formula & system & theory & remark & result \\
\hline
α-quartz silicon(IV) oxide & substitutional zirconium on the silicon site next to substitutional arsenic on the silicon site (Zr$_\text{Si}$–As$_\text{Si}$), most stable configuration of each charge state & DD-r2SCAN & not checked against measurements & relaxation volume (charge +1, Fermi level at the valence band top) 17.0 Å³; relaxation volume (charge +1, Fermi level at the conduction band bottom) 37.7 Å³; slope of the formation energy with tensile biaxial strain in the (001) plane (charge +1, Fermi level at the valence band top) -63 meV/%; slope of the formation energy with tensile strain under uniaxial stress along [100] (charge +1, Fermi level at the valence band top, minimum over orientations) -65 meV/%; slope of the formation energy with tensile strain under uniaxial stress along [100] (charge +1, Fermi level at the valence band top, maximum over orientations) 46 meV/% \\
amorphous 5:1:6 indium-gallium-zinc oxide & O atom (neighbours Zn at 2.01 Å (which has 4 O), In at 2.09 Å (4 O), In at 2.24 Å (5 O), In at 2.28 Å (6 O); 2.61 Å from the defect) at an O vacancy (charge 0; the missing O was bonded to 3 In and 1 Zn; nearest metals Zn at 1.6 Å, In at 2.1 Å, In at 2.3 Å, In at 2.8 Å and In at 2.9 Å) & HSE06 on r2SCAN geometries & such values missed their lab check; a learned potential made the glass & quadrupole coupling C_Q of ¹⁷O 3.18 MHz; field-gradient asymmetry η 0.83 \\
Zr-N bond breaking by aqueous HF etchant on surface-oxidized Zr nitride (surface cluster model Zr(OH)$_3$-NHZr(OH)$_3$) & 1 M etchant, 3 more waters treated explicitly, bond from the metal to the incoming group forms first & LC-ωPBE-D3(BJ)/SMD//B3LYP-D4 & this method missed its lab check; the metal has fewer neighbors than in many solids, so may react far more easily than its film; the metal may hold too few waters; ωB97M-V's barriers on metals are below measured ones; forms with a further bridge, which can be much lower, were left out & Gibbs energy barrier at 25 °C (largest rise from the reactants or any minimum reached first) 57.5 kJ/mol; log10 of the Eyring rate per bond in s⁻¹ (25 °C, 1 mol/L of etchant) 2.7 \\
gaseous Mn2(C9H20N3)2(hmds)2 (C9H20N3 has SMILES CCN(CC)C(=[N-])N(CC)CC) & from the P-1 polymorph, 2 formula units per primitive cell & rev-vdW-DF2 & the crystal's bond lengths may be wrong, to judge by measurements & dipole moment 0.75 D; mean Mn-N bond length 1.977 Å; mean bridged Mn-Mn distance 2.648 Å \\
reaction Ru(tmm)(CO)3* → Ru(tmm)(CO)2* + CO* on Al-terminated RuAl(100) precovered with 14.9 Al per nm² & 1.61 nm² cell, tmm: trimethylenemethane & harmonic transition-state theory on rev-vdW-DF2 & this method missed its lab check on clean surfaces' barriers; the saddle has no imaginary mode on a rigid slab; the surface itself rearranges; the layer is metastable; may be too fast, as any rise to the separated fragments isn't counted & log10 of the reaction probability per collision from the gas (300 °C) 0.0 \\
diffusion of the interstitial O along the coincidence interface of C54 TiSi2(001) with N-terminated wurtzite AlN(000-1) & matched at 4:9 surface cells, rotated by 0.1°, AlN strained by 2.5% and 1.9%, with a the shortest axis and c the longest & r²SCAN & this method missed its lab check; an idealized interface & segregation energy from the same defect in bulk TiSi2 (negative if bound) -2.88 eV \\
single Co adatom on the Ta(110) surface whose outermost layer is one-quarter Pd & - & RPBE & not checked against measurements; functionals disagree on its spin; the added element's arrangement is assumed & hopping diffusion barrier in the easiest direction 0.755 eV; barrier for exchange with a surface atom 0.830 eV \\
polar orthorhombic (Pca21) HfO2 with Ce on 6.25% of the cation sites & clamped to the polar phase's (001) plane at +3% biaxial strain, in its own lowest orientation, one quasi-random Hf30Ce2O64 cell & r²SCAN & not checked against measurements & shortest edge of the pseudocubic cell 4.980 Å; middle edge of the pseudocubic cell 5.210 Å; longest edge of the pseudocubic cell 5.426 Å \\